First-principles data

Formula & Symmetry & Case & Functional & Result \\
\hline
orthorhombic Sr$_{2}$Ag & Pnnm, orthorhombic & at 2 GPa & DFT (LDA) & D(E) averaged from about 0.2 eV below to about 0.2 eV above E$_{F}$ 0.694 states/eV per atom \\
VIr2Rh & P4/mmm & +2% biaxial strain in the (110) plane & r²SCAN+SOC & D(E) averaged from about 0.2 eV below to about 0.2 eV above E$_{F}$ 0.525 states/eV per atom; Fermi velocity averaged over the Fermi surface 4.806 10⁵ m/s; strain energy 22.87 meV per atom; average of the two in-plane principal stresses (tension taken as positive) 12.86 GPa \\
trigonal ReMoS$_{3}$Te & P3m1, trigonal & at 6 GPa & optB88-vdW & D(E) averaged from about 0.2 eV below to about 0.2 eV above E$_{F}$ 0.376 states/eV per atom \\
tetragonal SrCuBiF & P4/nmm, tetragonal & - & DFT-PBEsol & D(E) averaged from about 0.2 eV below to about 0.2 eV above E$_{F}$ 0.188 states/eV per atom; G$_{VRH}$ 20.70 GPa; E$_{VRH}$ 54.95 GPa; elastic modulus C$_{11}$ 72.00 GPa; elastic modulus C$_{12}$ 50.28 GPa; elastic modulus C$_{13}$ 41.92 GPa \\
orthorhombic VAu & Pmma, orthorhombic & - & optPBE-vdW & D(E) averaged from about 0.2 eV below to about 0.2 eV above E$_{F}$ 1.119 states/eV per atom; Fermi velocity averaged over the Fermi surface 2.490 10⁵ m/s \\
cubic CoSnSi & F$\bar{4}$3m, cubic & - & DFT (LDA) & D(E) averaged from about 0.2 eV below to about 0.2 eV above E$_{F}$ 0.461 states/eV per atom; Fermi velocity averaged over the Fermi surface 6.403 10⁵ m/s; G$_{VRH}$ 44.61 GPa; E$_{VRH}$ 120.7 GPa; elastic modulus C$_{11}$ 208.8 GPa; elastic modulus C$_{12}$ 100.2 GPa \\
tetragonal Hf$_{2}$InAlC & P4/mmm, tetragonal & - & DFT-r2SCAN & D(E) averaged from about 0.2 eV below to about 0.2 eV above E$_{F}$ 0.539 states/eV per atom; free-carrier plasma energy averaged over all directions 4.922 eV; ω$_{p}$ (basal plane) 4.796 eV; ħω_p,c 5.164 eV; bulk resistivity × MFP, directional mean 11.80 10⁻¹⁶ Ω m²; ρ$_{0λ}$ within the basal plane 12.83 10⁻¹⁶ Ω m² \\
CuTlTe2 & I-42d & on the lattice of CuInTe2 & SOGGA & D(E) averaged from about 0.2 eV below to about 0.2 eV above E$_{F}$ 0.095 states/eV per atom \\
hcp elemental cadmium & - & at 1.5 GPa & SOGGA & D(E) averaged from about 0.2 eV below to about 0.2 eV above E$_{F}$ 0.224 states/eV per atom; Fermi velocity averaged over the Fermi surface 13.79 10⁵ m/s; free-carrier plasma energy averaged over all directions 8.174 eV; ω$_{p}$ (basal plane) 7.719 eV; ħω_p,c 9.016 eV; bulk resistivity × MFP, directional mean 11.66 10⁻¹⁶ Ω m² \\
PtIr2Cu3 & P-6m2 & +0.75% biaxial strain in the (0001) plane & DFT-PBEsol & D(E) averaged from about 0.2 eV below to about 0.2 eV above E$_{F}$ 1.136 states/eV per atom; strain energy 2.488 meV per atom; average of the two in-plane principal stresses (tension taken as positive) 3.688 GPa \\
rhombohedral NiMoO$_{3}$ & R$\bar{3}$, rhombohedral & - & rVV10 & D(E) averaged from about 0.2 eV below to about 0.2 eV above E$_{F}$ 0.355 states/eV per atom; spin polarization near the Fermi level 45.28 %; largest atomic spin magnetic moment 1.179 μB \\
trigonal Cu$_{3}$PtNi$_{2}$ & P3m1, trigonal & - & LAK & D(E) averaged from about 0.2 eV below to about 0.2 eV above E$_{F}$ 0.606 states/eV per atom; spin polarization near the Fermi level -52.60 %; largest atomic spin magnetic moment 0.804 μB \\